formula	symmetry	method	result
monoclinic MgV2O2F6	No. 5	r2SCAN+U	Curie temperature 47 K; molecular-field ordering temperature 182 K; paramagnetic Curie–Weiss temperature 181 K; magnon energy bandwidth 175 meV
orthorhombic Sc6RuIn5	No. 65	r2SCAN	imaginary part of the interband dielectric function at 0.5 eV 39; imaginary part of the interband dielectric function at 0.75 eV 40; imaginary part of the interband dielectric function at 1 eV 35; imaginary part of the interband dielectric function at 1.25 eV 39; imaginary part of the interband dielectric function at 1.5 eV 32; imaginary part of the interband dielectric function at 2 eV 20
TaCo5Ga4	P4/mmm	r2SCAN	mean atoms-in-molecules (AIM) basin volume for Ta 13.9 Å^3; mean atoms-in-molecules (AIM) basin volume for Co 12.4 Å^3; mean atoms-in-molecules (AIM) basin volume for Ga 11.7 Å^3
tetragonal La2ScPt3Si4	No. 115	r2SCAN	mean interband ε″ (800–2500 nm) 23
orthorhombic Ni5PtAl6	No. 65	r2SCAN	minimum nickel–aluminum bond distance d_min 2.45 angstrom; minimum platinum–aluminum bond distance d_min 2.55 angstrom
tetragonal Hf2Ni2Ga	No. 127	r2SCAN	g(EF) 0.56 per eV per atom
tetragonal CsGeIBr2	No. 123	HSE06	calculated minimum direct energy gap 0.68 eV; calculated Eg^SOC 0.58 eV; calculated smallest same-k valence-to-conduction gap with SOC 0.58 eV
orthorhombic Gd3InO6	No. 36	HSE06	calculated minimum direct energy gap 4.13 eV
TiRh3Ga2	Cmmm	r2SCAN	real part of the dielectric function at 633 nm 13; Im(ε) at 633 nm 18
C6H8BKN4	Cmc21	r2SCAN+rVV10	occupation n_2p per N atom 3.4; occupied N 2p band centre relative to the VBM -3.69 eV; occupation n_1s per H atom 0.8; occupied H 1s band centre relative to the VBM -4.92 eV
MnInCr4S8	F-43m	r2SCAN	imaginary part of the interband dielectric function at 0.5 eV 2.3; imaginary part of the interband dielectric function at 0.75 eV 3.0; imaginary part of the interband dielectric function at 1 eV 4.0; imaginary part of the interband dielectric function at 1.25 eV 0.59; imaginary part of the interband dielectric function at 1.5 eV 0.65; imaginary part of the interband dielectric function at 2 eV 2.9
trigonal NaCaBiBr6	No. 163	r2SCAN+rVV10	abs(CQ) for Ca 0.286 MHz; highest ν_NQR(Ca) 0.061 MHz; bismuth electric field gradient (Vzz) 1.30 ×10²¹ V/m²; electric field gradient asymmetry η at the bismuth nucleus 0.00; abs(CQ) for Bi 13.2 MHz; highest ν_NQR(Bi) 2.21 MHz
orthorhombic Mg3Au4Al4	No. 71	r2SCAN	minimum gold–aluminum bond distance d_min 2.51 angstrom; minimum magnesium–gold bond distance d_min 2.90 angstrom
orthorhombic Mn2Ru	No. 63	r2SCAN	reflectivity at 450 nm 56 %; reflectivity at 550 nm 58 %; reflectivity at 633 nm 59 %; reflectivity at 650 nm 59 %
orthorhombic Al2S3	No. 36	r2SCAN+rVV10	44 component of the elastic stiffness tensor in Voigt notation 8.4 GPa; 55 component of the elastic stiffness tensor in Voigt notation 42.5 GPa; 66 component of the elastic stiffness tensor in Voigt notation 14.3 GPa
rhombohedral Tl4TmBi3S8	No. 166	r2SCAN+rVV10	effective mass of holes in the a–b plane 0.33 m0; hole effective mass along [001] 0.48 m0